Simulation summary

pyrochlore Lu2Ti2O7 in No. 227 by PBEsol => strong-absorption onset (α = 10 μm⁻¹) 3.057 eV, R at 589 nm 19.92 %, refractive index at a wavelength of 589 nm 2.612, absorption index k at 589 nm 0.000, refractive index at a wavelength of 193 nm 2.909
orthorhombic KTl2AgH4 in No. 44 by PBEsol => strong-absorption onset (α = 10 μm⁻¹) 1.834 eV, R at 589 nm 36.90 %, absorption index k at 589 nm 0.729, refractive index at a wavelength of 193 nm 1.116, absorption index k at 193 nm 1.258
monoclinic Li2ZnGeS4 in No. 5 by DD-RSH-CAM => strong-absorption onset (α = 10 μm⁻¹) 4.985 eV, R at 589 nm 14.31 %, refractive index at a wavelength of 589 nm 2.217, absorption index k at 589 nm 0.000, refractive index at a wavelength of 193 nm 3.142, absorption index k at 193 nm 0.789
Sn4Hg2S3Te3 in Pm by GW (G0W0@r2SCAN) => strong-absorption onset (α = 10 μm⁻¹) 1.470 eV, R at 589 nm 51.03 %, refractive index at a wavelength of 589 nm 4.337, absorption index k at 589 nm 2.635, refractive index at a wavelength of 193 nm 1.302, absorption index k at 193 nm 1.766
tetragonal CsRbCa2As2 in No. 99 by PBEsol => strong-absorption onset (α = 10 μm⁻¹) 2.111 eV, R at 589 nm 31.57 %, refractive index at a wavelength of 589 nm 3.501, absorption index k at 589 nm 0.457, refractive index at a wavelength of 193 nm 0.980, absorption index k at 193 nm 1.234
monoclinic ScBiGa4Al2N8 in No. 6 by HSE06 => strong-absorption onset (α = 10 μm⁻¹) 2.582 eV, R at 589 nm 19.92 %, refractive index at a wavelength of 589 nm 2.612, absorption index k at 589 nm 0.001, refractive index at a wavelength of 193 nm 3.087, absorption index k at 193 nm 1.264
monoclinic Pb2Sn2SeTe2S in No. 6 by sX-LDA => strong-absorption onset (α = 10 μm⁻¹) 0.939 eV, R at 589 nm 65.86 %, refractive index at a wavelength of 589 nm 5.118, absorption index k at 589 nm 4.748, refractive index at a wavelength of 193 nm 1.242, absorption index k at 193 nm 1.808
monoclinic Cs4RhO4 in No. 12 by PBEsol => strong-absorption onset (α = 10 μm⁻¹) 1.786 eV, R at 589 nm 28.51 %, refractive index at a wavelength of 589 nm 2.286, absorption index k at 589 nm 1.412, refractive index at a wavelength of 193 nm 1.766, absorption index k at 193 nm 1.021
rhombohedral CsICl6 in No. 166 by HSE06 => strong-absorption onset (α = 10 μm⁻¹) 3.179 eV, R at 589 nm 13.42 %, refractive index at a wavelength of 589 nm 2.156, absorption index k at 589 nm 0.000, refractive index at a wavelength of 193 nm 0.552, absorption index k at 193 nm 1.817
monoclinic RbAlS2 in No. 15 by TPSS => strong-absorption onset (α = 10 μm⁻¹) 4.706 eV, R at 589 nm 10.91 %, refractive index at a wavelength of 589 nm 1.986, absorption index k at 589 nm 0.000, refractive index at a wavelength of 193 nm 2.453, absorption index k at 193 nm 1.176
rhombohedral Mg8N4H3F in No. 166 by r²SCAN => strong-absorption onset (α = 10 μm⁻¹) 3.607 eV, R at 589 nm 14.78 %, refractive index at a wavelength of 589 nm 2.249, absorption index k at 589 nm 0.021, refractive index at a wavelength of 193 nm 2.031, absorption index k at 193 nm 1.224
Na4La2TcReN8 in C2 by HSE06 => strong-absorption onset (α = 10 μm⁻¹) 2.916 eV, R at 589 nm 21.03 %, refractive index at a wavelength of 589 nm 2.694, absorption index k at 589 nm 0.000, refractive index at a wavelength of 193 nm 2.193, absorption index k at 193 nm 1.134
triclinic Si2Sb2TeS5 in No. 1 by r2SCAN+D3(BJ) => strong-absorption onset (α = 10 μm⁻¹) 1.909 eV, R at 589 nm 38.38 %, refractive index at a wavelength of 589 nm 4.138, absorption index k at 589 nm 0.680, refractive index at a wavelength of 193 nm 1.796, absorption index k at 193 nm 1.677
monoclinic Zn2SbPI2 in No. 6 by r2SCAN+D3(BJ) => strong-absorption onset (α = 10 μm⁻¹) 2.419 eV, R at 589 nm 25.81 %, refractive index at a wavelength of 589 nm 3.047, absorption index k at 589 nm 0.223, refractive index at a wavelength of 193 nm 1.358, absorption index k at 193 nm 1.835
triclinic Ag4B4TeSSe6 in No. 1 by TPSS => strong-absorption onset (α = 10 μm⁻¹) 2.439 eV, R at 589 nm 32.60 %, refractive index at a wavelength of 589 nm 3.659, absorption index k at 589 nm 0.093, refractive index at a wavelength of 193 nm 2.041, absorption index k at 193 nm 1.967
orthorhombic BaAu2GeS2Se2 in No. 18 by DD-r2SCANH => strong-absorption onset (α = 10 μm⁻¹) 3.203 eV, R at 589 nm 21.33 %, refractive index at a wavelength of 589 nm 2.716, absorption index k at 589 nm 0.016, refractive index at a wavelength of 193 nm 2.369, absorption index k at 193 nm 1.748
Mg8Sn2Se5STe4 in Pm by PBEsol => strong-absorption onset (α = 10 μm⁻¹) 1.860 eV, R at 589 nm 40.64 %, refractive index at a wavelength of 589 nm 4.188, absorption index k at 589 nm 1.143, refractive index at a wavelength of 193 nm 1.571, absorption index k at 193 nm 2.526
monoclinic Be2Si2SbAs3 in No. 5 by r²SCAN => strong-absorption onset (α = 10 μm⁻¹) 2.555 eV, R at 589 nm 34.77 %, refractive index at a wavelength of 589 nm 3.874, absorption index k at 589 nm 0.052, refractive index at a wavelength of 193 nm 1.502, absorption index k at 193 nm 2.817
rock-salt KBr in No. 225 by r²SCAN => strong-absorption onset (α = 10 μm⁻¹) 5.975 eV, R at 589 nm 5.991 %, refractive index at a wavelength of 589 nm 1.648, absorption index k at 589 nm 0.000, refractive index at a wavelength of 193 nm 2.110, absorption index k at 193 nm 0.210 [experiment: refractive index 1.53 (infrared)]
orthorhombic HgZn4SSe4 in No. 22 by CAM-B3LYP => strong-absorption onset (α = 10 μm⁻¹) 4.987 eV, R at 589 nm 14.12 %, refractive index at a wavelength of 589 nm 2.204, absorption index k at 589 nm 0.000, refractive index at a wavelength of 193 nm 2.722, absorption index k at 193 nm 0.474
monoclinic ScTaO4 in No. 10 by HSE06+D3(BJ) => strong-absorption onset (α = 10 μm⁻¹) 5.688 eV, R at 589 nm 11.92 %, refractive index at a wavelength of 589 nm 2.055, absorption index k at 589 nm 0.000, refractive index at a wavelength of 193 nm 2.885, absorption index k at 193 nm 0.967
tetragonal Na3BiO4 in No. 139 by r²SCAN => strong-absorption onset (α = 10 μm⁻¹) 1.948 eV, R at 589 nm 19.28 %, refractive index at a wavelength of 589 nm 2.419, refractive index at a wavelength of 193 nm 1.654, absorption index k at 193 nm 0.973
monoclinic CuAlBr4 in No. 5 by evGW0@r2SCAN => strong-absorption onset (α = 10 μm⁻¹) 5.778 eV, R at 589 nm 9.290 %, refractive index at a wavelength of 589 nm 1.877, absorption index k at 589 nm 0.000, refractive index at a wavelength of 193 nm 2.406, absorption index k at 193 nm 0.324
monoclinic K3Na3Cd3Sn2PbS12 in No. 5 by TPSSh => strong-absorption onset (α = 10 μm⁻¹) 2.817 eV, R at 589 nm 16.22 %, refractive index at a wavelength of 589 nm 2.349, absorption index k at 589 nm 0.000, refractive index at a wavelength of 193 nm 2.135, absorption index k at 193 nm 1.416